Calculated properties

Compound  Space group  Case  Method  Remark  Result
MgYAl  -  (10-10) film, about 9 Å thick, with Lu for the outermost Y  LDA  -  WF 3.9 eV
ordered BaSe0.5Te0.5  P4/mmm  (110) surface plane, film thickness 10.1 Å  HISS+SOC  -  electron affinity χ 2.2 eV
Ca-Mg-Y compound CaMg8Y3  P3m1  lanthanum substitutional on yttrium (next to 3 Ca, 12 Mg and 1 Y), substituted fraction x = 1/9  PBEsol+SOC  -  DOS near E_F (about ±0.4 eV) 0.991 states/eV per atom
Ru-Rh-Al compound Ru3RhAl8  Immm  -  r2SCAN  -  calculated band gap 0.0 eV
tin ditelluride  C2/m  selenium substitutional on tellurium, substituted fraction x = 1/16  LDA  -  DOS near E_F (about ±0.4 eV) 0.513 states/eV per atom
KCuTe (potassium copper telluride)  P63/mmc  (11-20) surface plane, film thickness 11.0 Å  r2SCAN  -  valence band maximum below the vacuum level 4.0 eV
ordered CdS0.4Se0.6  R3m  (11-20) surface plane, film thickness 6.3 Å  HISS  -  valence band maximum below the vacuum level 6.6 eV
Sn3Si5C4Ge4  Cm  -  PET-MAD-S 1.6 (machine-learned potential)  -  isotropic aggregate V_P 6.145 km/s; polycrystalline shear wave velocity 3.534 km/s; Debye temperature from elastic constants 451.9 K
YbIr  -  (110) film, about 12 Å thick  MS-B86bl  -  DOS near E_F (about ±0.2 eV) 0.697 states/eV per atom
PdNiGe2  P21/m  (010) surface, 5.3 Å film  HISS  -  calculated band gap 0.0 eV
M-type gadolinium tantalate  C2/c  lutetium substitutional on gadolinium, substituted fraction x = 1/4  PBEsol  -  lattice parameter a 6.966 Å; length of lattice vector b 10.96 Å; c lattice constant 5.051 Å; ⟨d⟩ from the doped site to its 8 NNs 2.330 Å; change in average atomic volume -1.452 %
Zr3O (zirconium oxide)  P6322  cobalt substitutional on zirconium, substituted fraction x = 1/18  r²SCAN+rVV10  doubtful: it includes the strain energy of another functional's geometry  substitution energy 1.9 eV